Simulation summary

Sb migration by the interstitial mechanism in zinc-blende InP (F-43m) (path: the lowest for long-range travel, charge +1) was studied in HSE06 (remark: a rival form or path lies close; the same calculation in r2SCAN missed its lab check), where its migration volume ΔV_m = ∂E_m/∂P equals -3.3 Å^3, its strain derivative of the migration barrier for biaxial strain in the (001) plane (tensile positive), minimum over orientations equals -5 meV/%, its rate of change of the diffusion barrier with equibiaxial tensile strain in the (001) plane, highest value over orientations equals 23 meV/%, its minimum strain derivative of the migration barrier over orientations, uniaxial stress along [110] (tensile strain positive) equals -64 meV/% and its maximum strain derivative of the migration barrier over orientations, uniaxial stress along [110] (tensile strain positive) equals 59 meV/%.
Within RPBE, silver-vacancy-assisted migration of silver-site vanadium in silver (path: the lowest for long-range travel) (remark: a rival form or path lies close; the same calculation in PBEsol missed its lab check) is found to have a migration volume ΔV_m = ∂E_m/∂P of 2.5 Å^3, a strain derivative of the migration barrier for biaxial strain in the (111) plane (tensile positive), minimum over orientations of -22 meV/%, a rate of change of the diffusion barrier with equibiaxial tensile strain in the (111) plane, highest value over orientations of -5 meV/%, a minimum strain derivative of the migration barrier over orientations, uniaxial stress along [100] (tensile strain positive) of -49 meV/% and a maximum strain derivative of the migration barrier over orientations, uniaxial stress along [100] (tensile strain positive) of 22 meV/%.
Phosphorus-vacancy-assisted migration of phosphorus-site selenium in gallium phosphide (path: the lowest for long-range travel, charge -2) was studied in r2SCAN (remark: a rival form or path lies close; not checked against measurements), where its migration volume ΔV_m = ∂E_m/∂P equals -2.6 Å^3, its strain derivative of the migration barrier for biaxial strain in the (001) plane (tensile positive), minimum over orientations equals -9 meV/%, its rate of change of the diffusion barrier with equibiaxial tensile strain in the (001) plane, highest value over orientations equals 45 meV/%, its minimum strain derivative of the migration barrier over orientations, uniaxial stress along [110] (tensile strain positive) equals -99 meV/% and its maximum strain derivative of the migration barrier over orientations, uniaxial stress along [110] (tensile strain positive) equals 132 meV/%.
Ti migration by the vacancy mechanism in Ni (Fm-3m) (path: the lowest for long-range travel, on Ni's site, paired with a vacancy of Ni) was studied in RPBE (remark: this method missed its lab check), where its migration volume ΔV_m = ∂E_m/∂P equals 2.1 Å^3, its strain derivative of the migration barrier for biaxial strain in the (111) plane (tensile positive), minimum over orientations equals -40 meV/%, its rate of change of the diffusion barrier with equibiaxial tensile strain in the (111) plane, highest value over orientations equals -26 meV/%, its minimum strain derivative of the migration barrier over orientations, uniaxial stress along [100] (tensile strain positive) equals -81 meV/% and its maximum strain derivative of the migration barrier over orientations, uniaxial stress along [100] (tensile strain positive) equals 45 meV/%.
Ta migration by the interstitial mechanism in hexagonal La2O3 (P-3m1) (path: the lowest for long-range travel within one plane, charge +2) was studied in r2SCAN (remark: a rival form or path lies close; not checked against measurements), where its migration volume ΔV_m = ∂E_m/∂P equals 16.0 Å^3.
Within HSE06, aluminum-vacancy-assisted migration of aluminum-site yttrium in theta-aluminum oxide (C2/m) (path: the lowest for long-range travel along one line, charge -3) (remark: a rival form or path lies close; not checked against measurements) is found to have a migration volume ΔV_m = ∂E_m/∂P of 2.5 Å^3, a strain derivative of the migration barrier for biaxial strain in the (001) plane (tensile positive) of -39 meV/% and a dE_m/dε (uniaxial stress ∥ [100], tensile ε > 0) of 246 meV/%.
Oxygen-vacancy-assisted migration of oxygen-site carbon in alpha-quartz germania (path: the lowest for long-range travel along one line, charge -2) was studied in HSE06 (remark: a rival form or path lies close; not checked against measurements), where its migration volume ΔV_m = ∂E_m/∂P equals 9.2 Å^3, its strain derivative of the migration barrier for biaxial strain in the (001) plane (tensile positive) equals -67 meV/%, its minimum strain derivative of the migration barrier over orientations, uniaxial stress along [100] (tensile strain positive) equals -109 meV/% and its maximum strain derivative of the migration barrier over orientations, uniaxial stress along [100] (tensile strain positive) equals 39 meV/%.
Zinc-vacancy-assisted migration of zinc-site magnesium in sphalerite (zinc sulphide) (path: the lowest for long-range travel, charge -2) was studied in HSE06 (remark: a rival form or path lies close; not checked against measurements), where its migration volume ΔV_m = ∂E_m/∂P equals -3.2 Å^3, its strain derivative of the migration barrier for biaxial strain in the (001) plane (tensile positive), minimum over orientations equals -29 meV/%, its rate of change of the diffusion barrier with equibiaxial tensile strain in the (001) plane, highest value over orientations equals 95 meV/%, its minimum strain derivative of the migration barrier over orientations, uniaxial stress along [110] (tensile strain positive) equals -15 meV/% and its maximum strain derivative of the migration barrier over orientations, uniaxial stress along [110] (tensile strain positive) equals 67 meV/%.
Pdᵢ diffusion in zinc oxide (path: the lowest for long-range travel within one plane, charge +1) was studied in HSE06 (remark: a rival form or path lies close; not checked against measurements), where its migration volume ΔV_m = ∂E_m/∂P equals 0.4 Å^3.
Yttrium-vacancy-assisted migration of yttrium-site gallium in C-type yttria (path: the lowest for long-range travel, charge -3) was studied in PBEsol (remark: a rival form or path lies close; not checked against measurements), where its migration volume ΔV_m = ∂E_m/∂P equals 9.4 Å^3, its strain derivative of the migration barrier for biaxial strain in the (001) plane (tensile positive), minimum over orientations equals -157 meV/%, its rate of change of the diffusion barrier with equibiaxial tensile strain in the (001) plane, highest value over orientations equals 45 meV/%, its minimum strain derivative of the migration barrier over orientations, uniaxial stress along [110] (tensile strain positive) equals -80 meV/% and its maximum strain derivative of the migration barrier over orientations, uniaxial stress along [110] (tensile strain positive) equals 116 meV/%.
Arᵢ diffusion in gallium arsenide (path: the lowest for long-range travel, charge 0) was studied in HSE06 (remark: the same calculation in r2SCAN missed its lab check), where its migration volume ΔV_m = ∂E_m/∂P equals 4.9 Å^3, its strain derivative of the migration barrier for biaxial strain in the (001) plane (tensile positive), minimum over orientations equals -35 meV/%, its rate of change of the diffusion barrier with equibiaxial tensile strain in the (001) plane, highest value over orientations equals -20 meV/%, its minimum strain derivative of the migration barrier over orientations, uniaxial stress along [110] (tensile strain positive) equals -55 meV/% and its maximum strain derivative of the migration barrier over orientations, uniaxial stress along [110] (tensile strain positive) equals 35 meV/%.
Within r2SCAN, Arᵢ diffusion in cuprite (copper(I) oxide) (path: the lowest for long-range travel, charge 0) (remark: an unconfirmed saddle; depends on the cell's size; not checked against measurements) is found to have a migration volume ΔV_m = ∂E_m/∂P of -14.6 Å^3, a strain derivative of the migration barrier for biaxial strain in the (001) plane (tensile positive), minimum over orientations of -45 meV/%, a rate of change of the diffusion barrier with equibiaxial tensile strain in the (001) plane, highest value over orientations of 75 meV/%, a minimum strain derivative of the migration barrier over orientations, uniaxial stress along [110] (tensile strain positive) of -67 meV/% and a maximum strain derivative of the migration barrier over orientations, uniaxial stress along [110] (tensile strain positive) of 48 meV/%.